Calculated properties

We ran DFT (r2SCAN) on Pb solute at the Σ9(221)[1-10] STGB in fcc Cu (1 solute atom per 0.77 nm²) (remark: not checked against measurements) and found that its segregation energy to the free surface, referenced to a substitutional solute in bulk Cu, without solute migration to another surface site after cleavage (negative favours segregation) is -2.33 eV. When interfacial Co in the Cu(111)/Ti-TiN(111) coincidence interface (Ti-terminated TiN) (area per solute 0.66 nm², supercell with 4:3 surface cells, rotation angle 30°, in-plane strains in TiN of -2.4% and -2.4%) is calculated with DFT (r2SCAN) (remark: not checked against measurements; an idealized interface, with no sites tried inside the TiN; the conductor would break within itself first), the E$_{seg}$,FS (solute, bulk Cu substitutional site to Cu fracture surface, negative if bound) is 0.01 eV. When Mo at the coincidence interface of Cu(111) with β-Si3N4(0001) (one solute atom per 0.50 nm², matched at 9:1 surface cells, rotated by 0°, Si3N4 strained by -0.3% and -0.3%) is calculated with DFT (r2SCAN) (remark: not checked against measurements; an idealized interface, with no sites tried inside the Si3N4; the conductor would break within itself first; the fracture surfaces are metastable), the E$_{seg}$,FS (solute, bulk Cu substitutional site to Cu fracture surface, negative if bound) is 0.05 eV. We ran DFT (r2SCAN) on Pd impurity at the coincidence interface of (111)-oriented Cu and (0001)-oriented Ru (interfacial solute density of one atom per 0.72 nm², 13:12 surface cells in coincidence at 16.1°, ruthenium layer strained by -2.7% and -2.7%) (remark: not checked against measurements; an idealized interface, with no sites tried inside the Ru; the conductor would break within itself first) and found that its E$_{seg}$,FS (solute, bulk Cu substitutional site to Cu fracture surface, negative if bound) is -0.19 eV. When Cl at the coincidence interface of Cu(111) with Si-terminated 3C-SiC(111) (one solute atom per 0.72 nm², matched at 13:9 surface cells, rotated by 13.9°, SiC strained by -1.4% and -1.4%) is calculated with DFT (r2SCAN) (remark: not checked against measurements; an idealized interface, with no sites tried inside the SiC; the conductor would break within itself first), the E$_{seg}$,FS (solute, bulk Cu substitutional site to Cu fracture surface, negative if bound) is -3.81 eV. We ran DFT (r2SCAN) on interfacial Mg in the Cu(111)/bcc-Ta(110) coincidence-lattice supercell (interfacial solute density of one atom per 0.78 nm², 14:10 surface cells in coincidence at 10.2°, tantalum layer strained by 3.1% and -2.7%) (remark: not checked against measurements; an idealized interface, with no sites tried inside the Ta; the conductor would break within itself first) and found that its FS segregation energy on the Ta side of the fracture (reference: substitutional solute in bulk Cu, negative = bound) is -0.38 eV. When Pd at the Cu(111)/TaN(0001) coincidence interface with Ta-terminated WC-type TaN (area per solute 0.66 nm², supercell with 4:3 surface cells, rotation angle 30°, in-plane strains in TaN of -0.6% and -0.6%) is calculated with DFT (r2SCAN) (remark: not checked against measurements; an idealized interface, with no sites tried inside the TaN; the host has moments that may be an artifact; the conductor would break within itself first), the E$_{seg}$,FS (solute, bulk Cu substitutional site to Cu fracture surface, negative if bound) is -0.19 eV. We ran r²SCAN+rVV10 on Al at the coincidence interface between Cu(111) and bilayer graphene (one solute atom in 0.66 nm², cells matched 12:13 at the surfaces, in-plane twist 16.1°, graphene strains -1.5% and -1.5%) (remark: not checked against measurements; an idealized interface, with no sites tried inside the graphene) and found that its free-surface segregation energy from a substitutional site in bulk Cu (negative if bound) (solute on the graphene fracture surface) is 3.58 eV.